Computed values

RPBE predicts that WRuIrCo (Pmmm) (lattice fixed to that of NbRuIrCo) has a total magnetic moment per atom of 0.0 μB/atom.
PBE gives Mn₂ZnAl (P4/mmm) (+0.8% strain applied along the [001] axis) a total magnetic moment per atom of 1.3 μB/atom.